Compound & Space group & Functional & Remark & Result & expt. \\
\hline
Cr2O3F & Amm2 & DFT-HSE06 & - & maximum atomic magnetic moment μ_max 2.36 μ_B; μ_0M_s 0.98 T; energy of the lowest non-ferromagnetic order relative to the ferromagnetic state 2 meV per magnetic atom & - \\
MnTeO4 & Cm & DFT-r2SCAN & - & maximum atomic magnetic moment μ_max 3.91 μ_B; μ_0M_s 0.74 T; magnitude of the spin polarization at the Fermi level 58 %; energy of the lowest non-ferromagnetic order relative to the ferromagnetic state 8 meV per magnetic atom & - \\
MoNbO2F4 & I4/m & r²SCAN+U & - & maximum atomic magnetic moment μ_max 1.63 μ_B; μ_0M_s 0.00 T; energy of the lowest non-ferromagnetic order relative to the ferromagnetic state -29 meV per magnetic atom & - \\
Li2FeS2 & P21/m & DFT-r2SCAN & - & maximum atomic magnetic moment μ_max 3.32 μ_B; μ_0M_s 0.00 T; energy of the lowest non-ferromagnetic order relative to the ferromagnetic state -8 meV per magnetic atom & - \\
SnFeF5 & I4 & DFT-r2SCAN & - & maximum atomic magnetic moment μ_max 3.90 μ_B; μ_0M_s 0.00 T; energy of the lowest non-ferromagnetic order relative to the ferromagnetic state -41 meV per magnetic atom & - \\
Os2K2Cs3O11 & P1 & DFT-r2SCAN & the magnetic order is undecided & maximum atomic magnetic moment μ_max 0.80 μ_B; μ_0M_s 0.03 T; energy of the lowest non-ferromagnetic order relative to the ferromagnetic state 0.0 meV per magnetic atom & - \\
NaBiMgIrO6 & P21 & DFT-r2SCAN & - & maximum atomic magnetic moment μ_max 0.94 μ_B; μ_0M_s 0.00 T; energy of the lowest non-ferromagnetic order relative to the ferromagnetic state -127 meV per magnetic atom & - \\
Al2FeZr6 & P-62m & DFT-r2SCAN & - & maximum atomic magnetic moment μ_max 1.42 μ_B; μ_0M_s 0.00 T; magnitude of the spin polarization at the Fermi level 0.0 %; energy of the lowest non-ferromagnetic order relative to the ferromagnetic state -14 meV per magnetic atom & - \\
Fe2LiF6 & I212121 & r²SCAN+U & - & maximum atomic magnetic moment μ_max 4.02 μ_B; μ_0M_s 0.00 T; energy of the lowest non-ferromagnetic order relative to the ferromagnetic state -47 meV per magnetic atom & - \\
PtIr2Cr & P3121 & DFT-r2SCAN & - & maximum atomic magnetic moment μ_max 2.59 μ_B; μ_0M_s 0.39 T; magnitude of the spin polarization at the Fermi level 47 %; energy of the lowest non-ferromagnetic order relative to the ferromagnetic state 80 meV per magnetic atom & - \\
CoFe2 & Cmmm & DFT-r2SCAN & - & maximum atomic magnetic moment μ_max 2.96 μ_B; μ_0M_s 2.46 T; magnitude of the spin polarization at the Fermi level 32 %; energy of the lowest non-ferromagnetic order relative to the ferromagnetic state 173 meV per magnetic atom & CoFe2 (phase not stated): saturation magnetisation = 2.43 T (298 K, saturation induction, approximate composition) \\
PtRhCo6 & P-6m2 & DFT-r2SCAN & - & maximum atomic magnetic moment μ_max 2.05 μ_B; μ_0M_s 1.54 T; magnitude of the spin polarization at the Fermi level 66 %; energy of the lowest non-ferromagnetic order relative to the ferromagnetic state 69 meV per magnetic atom & - \\
TcReCa2O6 & P-1 & DFT-r2SCAN & - & maximum atomic magnetic moment μ_max 1.54 μ_B; μ_0M_s 0.00 T & - \\
UHfN2 & R-3m & DFT-r2SCAN & - & maximum atomic magnetic moment μ_max 1.63 μ_B; μ_0M_s 0.47 T; magnitude of the spin polarization at the Fermi level 8 %; energy of the lowest non-ferromagnetic order relative to the ferromagnetic state 4.1 meV per magnetic atom & - \\
VLiF3 & Fdd2 & r²SCAN+rVV10 & - & maximum atomic magnetic moment μ_max 2.19 μ_B; μ_0M_s 0.00 T; energy of the lowest non-ferromagnetic order relative to the ferromagnetic state -141.8 meV per magnetic atom & - \\
CdMnCr4S8 & F-43m & DFT-r2SCAN & - & maximum atomic magnetic moment μ_max 4.14 μ_B; μ_0M_s 0.31 T; energy of the lowest non-ferromagnetic order relative to the ferromagnetic state -2 meV per magnetic atom & - \\
VCl2F & Fddd & DFT-r2SCAN & - & maximum atomic magnetic moment μ_max 1.55 μ_B; μ_0M_s 0.00 T; energy of the lowest non-ferromagnetic order relative to the ferromagnetic state -3.6 meV per magnetic atom & - \\
Fe2Ni3GeO8 & R-3m & DFT-r2SCAN & - & maximum atomic magnetic moment μ_max 3.55 μ_B; μ_0M_s 0.33 T; energy of the lowest non-ferromagnetic order relative to the ferromagnetic state -195 meV per magnetic atom & - \\
FeLiRb2F6 & Fm-3m & r²SCAN+U & - & maximum atomic magnetic moment μ_max 4.10 μ_B; μ_0M_s 0.00 T; energy of the lowest non-ferromagnetic order relative to the ferromagnetic state -1.1 meV per magnetic atom & - \\
CeCoPa2O8 & I4/mmm & r²SCAN+U & - & maximum atomic magnetic moment μ_max 2.72 μ_B; μ_0M_s 0.00 T; energy of the lowest non-ferromagnetic order relative to the ferromagnetic state -1.8 meV per magnetic atom & - \\
Be3Mn & Pm-3m & DFT (LDA) & - & maximum atomic magnetic moment μ_max 0.77 μ_B; μ_0M_s 0.27 T; magnitude of the spin polarization at the Fermi level 59 %; energy of the lowest non-ferromagnetic order relative to the ferromagnetic state 5 meV per magnetic atom & - \\
Ni6Fe2MgGe4 & P6/mmm & DFT-r2SCAN & - & maximum atomic magnetic moment μ_max 3.30 μ_B; μ_0M_s 0.00 T; magnitude of the spin polarization at the Fermi level 0.0 %; energy of the lowest non-ferromagnetic order relative to the ferromagnetic state -39 meV per magnetic atom & - \\
NiCoLi4N2 & P6/mmm & DFT-r2SCAN & - & maximum atomic magnetic moment μ_max 1.19 μ_B; μ_0M_s 0.00 T; magnitude of the spin polarization at the Fermi level 0.0 % & - \\
MnThSiO & P4/nmm & DFT-r2SCAN & - & maximum atomic magnetic moment μ_max 3.55 μ_B; μ_0M_s 0.00 T; magnitude of the spin polarization at the Fermi level 0.0 %; energy of the lowest non-ferromagnetic order relative to the ferromagnetic state -256 meV per magnetic atom & - \\